We ran r2SCAN+U on F7NiV (P-1, No. 2) and found that its V/N is 12 Å^3/atom.